Computed values

r2SCAN meta-GGA gives the (100) facet of ScZr<sub>2</sub>In<sub>3</sub> [No. 65] (t<sub>film</sub> = 13.2 Å) an E<sub>vac</sub> − E<sub>F</sub> of 3.87 eV. optB88-vdW gives the (11-20) surface of Nb2VWC3 [R3m] (6.1 Å film) an E<sub>vac</sub> − E<sub>F</sub> of 4.00 eV. HSE06 hybrid DFT gives a (111) film of Ni<sub>6</sub>Zn<sub>2</sub>N (film thickness ~12 Å, plane indexed on the ordered lattice, Cu replacing the outermost Ni atoms) an E<sub>vac</sub> − E<sub>F</sub> of 4.81 eV. r2SCAN meta-GGA gives the (001) surface of NiAl12 [Im-3] (11.2 Å film) an E<sub>vac</sub> − E<sub>F</sub> of 4.13 eV. BEEF-vdW predicts that the (010) facet of Ba<sub>3</sub>LaO<sub>4</sub> [No. 12] (t<sub>film</sub> = 5.7 Å) has an E<sub>vac</sub> − E<sub>F</sub> of 2.54 eV. PBEsol+SOC gives the (001) facet of LiCeSn<sub>2</sub> [No. 63] (t<sub>film</sub> = 6.8 Å) an E<sub>vac</sub> − E<sub>F</sub> of 3.86 eV. r2SCAN meta-GGA predicts that the (100) facet of BaCuBiAs [No. 129] (t<sub>film</sub> = 10.9 Å) has an E<sub>vac</sub> − E<sub>F</sub> of 3.80 eV. vdW-DF-C09 predicts that the (010) facet of BaPtBi<sub>3</sub> [No. 31] (t<sub>film</sub> = 6.5 Å) has an E<sub>vac</sub> − E<sub>F</sub> of 3.03 eV. HSE12s predicts that a (110) film of CaSc<sub>4</sub>Pd<sub>5</sub> (film thickness ~9 Å, plane indexed on the ordered lattice, Ba replacing the outermost Ca atoms) has an E<sub>vac</sub> − E<sub>F</sub> of 3.02 eV. HISS gives the (100) facet of Au<sub>8</sub>Ag<sub>3</sub> [No. 12] (t<sub>film</sub> = 8.8 Å) an E<sub>vac</sub> − E<sub>F</sub> of 4.79 eV. r2SCAN meta-GGA gives the (100) surface of Ag2Cu3 [P4/mmm] (6.9 Å film) an E<sub>vac</sub> − E<sub>F</sub> of 4.19 eV. SCAN+rVV10 predicts that the (10-10) facet of Sc<sub>3</sub>Au<sub>2</sub>CuZn<sub>3</sub> [No. 189] (t<sub>film</sub> = 18.2 Å) has an E<sub>vac</sub> − E<sub>F</sub> of 3.78 eV.